We ran HSE06 ΔSCF on r²SCAN+rVV10 geometries on a surface Zr atom (bonded to 6 O, and to N of the adsorbate; 1.1 Å below the adsorbate-free surface's top heavy atom) beside the adsorbed product of the step O-H* + Ta(NMe2)5 → O-Ta(NMe2)4* + HNMe2 on hydroxylated monoclinic ZrO2(001), with 7.5 bridging OH per nm² (coverage 0.93 per nm²) (remark: its lab check passed, but had no case like this; its calibration, in a metal, may not carry over; the product may have lower forms; less sure for a transition metal in a compound) and found that its core-level Zr 3d5/2 binding energy (from the vacuum level of the adsorbate-free surface, calibrated to one measured line) is 186.73 eV.
When a Zr atom (in C7H12NOZr; bonded to O, N and 5 C, and to 2 O of the surface) of the adsorbed product of the step O-Zr(C5H5)(NMe2)2* + H2O → O-Zr(C5H5)(NMe2)(OH)* + HNMe2 (earlier: ZrCp(NMe2)3 binds at O-H and loses NMe2 as HNMe2) on a-InGaZnO4 functionalized with OH at 6.9 groups/nm² (coverage 0.86 per nm²) is calculated with r²SCAN ΔSCF on r²SCAN+rVV10 geometries (remark: its lab check passed, but had no case like this; one small patch, and a learned potential made the glass; the surface is metastable, as it has a lower form; its calibration, in a metal, may not carry over; the product may have lower forms; less sure for a transition metal in a compound), the core-level Zr 3d5/2 binding energy (from the vacuum level of the adsorbate-free surface, calibrated to one measured line) is 185.98 eV.